Calculated properties

- zinc monoxide (ZnO), As replacing Zn: DFT-HSE06 (remark: the host's gap may be too narrow) transition level above valence band (+3/+1) 1.75 eV, transition level below conduction band (+3/+1) 0.79 eV
- C on B's site in free-standing monolayer h-BN: dielectric-dependent range-separated hybrid r²SCAN (remark: such values missed their lab check) transition level above valence band (+1/0) 4.17 eV, transition level relative to the vacuum level (+1/0) -3.68 eV, transition level above valence band (0/-1) 7.21 eV, transition level relative to the vacuum level (0/-1) -0.64 eV
- Sn_S in free-standing monolayer 2H-WS2: rev-vdW-DF2 (remark: such values missed their lab check) transition level above valence band (+1/0) 0.18 eV, transition level below conduction band (+1/0) 1.68 eV, transition level relative to the vacuum level (+1/0) -5.75 eV, transition level above valence band (0/-1) 1.28 eV, transition level below conduction band (0/-1) 0.59 eV, transition level relative to the vacuum level (0/-1) -4.65 eV
- MgO [Fm-3m], vacancy of O next to a vacancy of O, in its lowest form at each charge: DD-r²SCAN (remark: not checked against measurements) transition level above valence band (+1/0) 5.28 eV, pressure coefficient of the transition level's height above the valence band (+1/0) -3 meV/GPa, pressure coefficient of the transition level's depth below the conduction band (+1/0) 67 meV/GPa
- beta-trisilicon tetranitride, Os replacing Si, N↑ − N↓ equivalent to 1 μB at q = -5 and 0 μB at q = -6: DD-r²SCAN (remark: an unsure charge correction) transition level above valence band (-5/-6) 6.04 eV, transition level below conduction band (-5/-6) 0.91 eV
- gallium mononitride (GaN), Zn replacing Ga, N↑ − N↓ equivalent to 1 μB at q = 0 and 0 μB at q = -1: DD-r²SCAN transition level above valence band (0/-1) 0.59 eV, transition level below conduction band (0/-1) 3.10 eV; vs measured: GaN (P63mc): defect level above the valence band = 1.42 eV (for Zn, acceptor, deepest of four Zn levels, low-temperature photoluminescence); GaN (wurtzite, P63mc): defect level above the valence band = 0.4 eV (for Zn, acceptor, Ga site)
- Hf_S in free-standing monolayer 2H-MoS2: r²SCAN+rVV10 with spin–orbit coupling (remark: such values missed their lab check) transition level above valence band (+1/0) 0.16 eV, transition level below conduction band (+1/0) 1.57 eV, transition level relative to the vacuum level (+1/0) -5.96 eV
- monoclinic As2Se3 [P21/c], N on Se's site, on the 4e site with 2 As neighbours at a mean 2.41 Å: DFT-HSE06 (remark: not checked against measurements) transition level above valence band (+1/-1) 0.60 eV, transition level below conduction band (+1/-1) 1.46 eV